TcCuF6 (R-3), -1.5% biaxial strain in the (0001) plane by AM05 (remark: doubtful: the average over energy may be far from the value at the Fermi level itself, and can even change the other way) => N(E) within ~0.2 eV of E$_F$ 1.472 states/eV per atom
Hf$_3$Ge$_2$ (P4/mbm, #127), (001) plane strained biaxially by -1.2% by r2SCAN meta-GGA => ε$_{zz}$ (z normal to the (001) plane) 0.969 %
LaFeIrSi$_2$ (I$\bar{4}$m2, #119) by DFT (PBEsol) => N(E) within ~0.2 eV of E$_F$ 0.551 states/eV per atom
Tl2SnF2Cl4 (C2/m), -1% biaxial strain in the (001) plane by r2SCAN+rVV10 => hole effective mass m$_h$* harmonically averaged over directions 0.760 m₀, strain energy 0.564 meV per atom, mean biaxial stress (tension positive) -0.250 GPa
chalcopyrite AgGaS$_2$, (100) plane strained biaxially by -1.6% by r2SCAN meta-GGA => hole effective mass m$_h$* harmonically averaged over directions 0.546 m₀, strain energy 2.374 meV per atom, mean biaxial stress (tension positive) -1.041 GPa
Sr$_4$Tl$_2$Ge$_2$BiAs (Pm, #6) by DFT (PBEsol) => N(E) within ~0.2 eV of E$_F$ 0.147 states/eV per atom
BaAgPb$_6$ (P4/mmm, #123), at the lattice parameters of BaAgIn$_6$ by BEEF-vdW => theoretical band-gap energy 0.0 eV
FeSn$_4$ (P4/mcc, #124) by MS1 => N(E) within ~0.4 eV of E$_F$ 0.368 states/eV per atom
KScSiSe2S2 (P21), on the lattice of KYSiSe2S2 by HSE06 hybrid DFT => theoretical lowest direct bandgap 2.972 eV, hole effective mass m$_h$* harmonically averaged over directions 1.401 m₀
Y$_2$PtZnO$_6$ (R$\bar{3}$, #148) by DFT (PBEsol) => hole effective mass m$_h$* harmonically averaged over directions 1.407 m₀
La2NiSnO6 (P4/mmm), at 6 GPa by DFT-LDA => magnetic moment per atom 0.1 μB/atom
HfSn$_2$PtS$_8$ (C2/m, #12) by DFT (PBEsol) => formation energy -0.7 eV per atom